First-principles data

When Sb on Si's site in beta-Si3N4 (P63/m) (net spin 1 μB at charge -2 and 0 μB at charge -3) is calculated with r2SCAN (remark: it has rearranged away from the named sites; one vibration describes it poorly; such values missed their lab check), the Huang Rhys factor (charge -2, from the geometry of charge -3) is 35, the effective phonon energy (charge -2, along the -2/-3 configuration coordinate) is 40 meV, the Huang Rhys factor (charge -3, from the geometry of charge -2) is 22, the effective phonon energy (charge -3, along the -2/-3 configuration coordinate) is 42 meV and the emission width at 0 K (hole capture at charge -3) is 0.47 eV.

When a vacancy of Si in alpha-quartz SiO2 (P3221) (net spin 1 μB at charge -3 and 0 μB at charge -4, in a metastable form at charge -4) is calculated with HSE06 (remark: an unsure charge correction; one vibration describes it poorly; such values missed their lab check), the Huang Rhys factor (charge -3, from the geometry of charge -4) is 47, the effective phonon energy (charge -3, along the -3/-4 configuration coordinate) is 20 meV, the Huang Rhys factor (charge -4, from the geometry of charge -3) is 75, the effective phonon energy (charge -4, along the -3/-4 configuration coordinate) is 21 meV and the emission width at 0 K (hole capture at charge -4) is 0.50 eV.

We ran r2SCAN on an arsenic dopant on a hafnium site (As$_{\mathrm{Hf}}$) in monoclinic HfO$_2$ (P2$_1$/c, #14) (M$_{tot}$ = 0 μ_B at q = -3, M$_{tot}$ = 1 μ_B at q = -4) (remark: one charge is never the lowest (negative U); the same atoms are lower as another defect; a lower electronic state was found; it has rearranged away from the named sites; one vibration describes it poorly; one charge would lose its carrier to a band; such values missed their lab check) and found that its Huang Rhys factor (charge -3, from the geometry of charge -4) is 95, its effective phonon energy (charge -3, along the -3/-4 configuration coordinate) is 27 meV and its effective phonon energy (charge -4, along the -3/-4 configuration coordinate) is 27 meV.

We ran HISS on an antimony dopant on a nitrogen site (Sb$_{\mathrm{N}}$) in GaN (M$_{tot}$ = 1 μ_B at q = +3, M$_{tot}$ = 2 μ_B at q = +2) (remark: the spin is unsure; a lower electronic state was found; one vibration describes it poorly; such values missed their lab check) and found that its Huang Rhys factor (charge +3, from the geometry of charge +2) is 27, its effective phonon energy (charge +3, along the +3/+2 configuration coordinate) is 30 meV, its Huang Rhys factor (charge +2, from the geometry of charge +3) is 67, its effective phonon energy (charge +2, along the +3/+2 configuration coordinate) is 32 meV and its emission width at 0 K (electron capture at charge +3) is 0.43 eV.

We ran DD-r2SCAN on the vacancy-tin pair (V$_{\mathrm{O}}$–Sn$_{\mathrm{Ga}}$) in monoclinic InGaZnO$_4$ (P2/m, #10) (ordered-cation cell, O site, neighbours 1 Ga + 3 In, d$_{avg}$ = 2.15 Å, M = 0 μB (q = +3), M = 1 μB (q = +2), metastable at q = +2) (remark: one charge is never the lowest (negative U); the pair isn't bound at some charges; one vibration describes it poorly; such values missed their lab check) and found that its Huang Rhys factor (charge +3, from the geometry of charge +2) is 90, its effective phonon energy (charge +3, along the +3/+2 configuration coordinate) is 15 meV, its effective phonon energy (charge +2, along the +3/+2 configuration coordinate) is 20 meV and its emission width at 0 K (hole capture at charge +2) is 0.43 eV.

We ran DD-r2SCAN on an interstitial hydrogen atom (H$_{\mathrm{i}}$) in α-Al$_2$O$_3$ (R-3c, #167) (M$_{tot}$ = 0 μ_B at q = +1, M$_{tot}$ = 1 μ_B at q = 0) (remark: one charge is never the lowest (negative U); one vibration describes it poorly; from an extrapolated curve; such values missed their lab check) and found that its Huang Rhys factor (charge 0, from the geometry of charge +1) is 60.